Computed values

| Formula | Space group | Case | Method | Result |
|---|---|---|---|---|
| 1T-tantalum disulphide | - | biaxially strained by +1.2% in the (0001) plane | HSE06+D3(BJ) | near-Fermi-level density of states (DOS, window half-width ≈ 0.2 eV) 0.425 states/eV per atom; average v_F 6.214 10⁵ m/s; strain energy 3.619 meV atom⁻¹; average in-plane normal stress (+ tensile, − compressive) 2.785 GPa |
| LuCuGa | P6_3/mmc, #194 | - | BEEF-vdW | average volume per atom 18.6 Å³ per atom |
| LaPd2Al | R-3m | - | DFT-HSE06 | near-Fermi-level density of states (DOS, window half-width ≈ 0.2 eV) 0.445 states/eV per atom; average v_F 6.394 10⁵ m/s; G_VRH 30.75 GPa; polycrystalline Young's modulus (Hill) 82.60 GPa; stiffness matrix element C11 146.8 GPa; stiffness matrix element C12 72.02 GPa |
| ordered InP0.5As0.5 | C2/m, #12 | - | DFT-HSE06 | average volume per atom 21.7 Å³ per atom |